N2H4 adsorbed on bare monoclinic ZrO2(-111), coverage 0.75 per nm², intact; ωB97M-V//r2SCAN+rVV10; E_ads (negative for stable adsorption): -1.96 eV
lanthanum cobalt boride (LaCo2B2) [I4/mmm], r2SCAN-relaxed structure; r2SCAN; ballistic conductance per unit area across the (001) plane: 0.574 ×10¹⁵ S/m²; ballistic conductance per unit area across the (100) plane: 0.465 ×10¹⁵ S/m²; ballistic conductance per unit area across the (110) plane: 0.483 ×10¹⁵ S/m²; ballistic conductance per unit area across the (101) plane: 0.478 ×10¹⁵ S/m²; ballistic conductance per unit area across the (111) plane: 0.493 ×10¹⁵ S/m²
gas-phase electron-impact dissociative ionization RhF2 + e⁻ → F⁺ + RhF + 2e⁻; PBE0-D3(BJ)//ωB97X-D3(BJ) (remark: not checked against measurements); thermodynamic energy threshold E_thr at 0 K: 21.83 eV
gas-phase reaction SiI3OCH3 → SiHI3 + HCHO; RPBE//PBE0-D3(BJ) (remark: the same calculation in ωB97M-V missed its lab check on main-group barriers); enthalpy barrier at 298 K for one step: 286.4 kJ/mol
gas-phase reaction MnI → Mn + I; a collision-limit estimate on ωB97M(2)//PBE0-D3(BJ) (remark: not checked against measurements); log10(k∞,max/s⁻¹) at 200 °C: -10.8; log10(k∞,max/s⁻¹) at 300 °C: -6.5; log10(k∞,max/s⁻¹) at 400 °C: -3.5
gas-phase reaction Co(acac)2 → Co(CH3C(O)CHCO)(acac) + CH3, acac: acetylacetonate; r2SCAN+rVV10//PBE0-D3(BJ) (remark: not checked against measurements; a ground state's spin is unsure); ΔHr(T = 298 K): 297.8 kJ/mol
molybdenite (MoS2) [P63/mmc], F at the S position, 2H polytype, at the measured lattice, charge -1, atom: S with 3 Mo at 2.39 to 2.43 Å, 3.5 Å from the defect; r2SCAN ΔSCF (remark: such values missed their lab check, which had only other elements); S 2p core-electron binding energy shift (ΔCEBE) relative to the pristine lattice: -0.54 eV; initial-state contribution to the S 2p core-level shift relative to the perfect crystal: -0.50 eV; final-state contribution to the S 2p core-level shift relative to the perfect crystal: -0.04 eV
4H-SiC slab with SiO2-covered polar surfaces, Si atom (bonded to 3 O at 1.61 to 1.64 Å and 1 C at 1.90 Å; 2.4 Å from the defect's centre; 1.2 Å into the amorphous SiO2 from the interface at the C face (000-1) of 4H-SiC) at interstitial C (charge -1; spin moment 1 μB; 1.8 Å into the amorphous SiO2 from the interface at the C face (000-1) of 4H-SiC) in a stack; PBEsol ΔSCF on HSE06 geometries (remark: atoms' shifts narrowly missed their lab check; one small model of the interface; the mean of any spin-split line; the frozen core made Si's shifts 12% too large in test molecules; includes this model's interface dipole); ΔEB(Si 2p) relative to the mean EB inside the 4H-SiC without the defect: 0.65 eV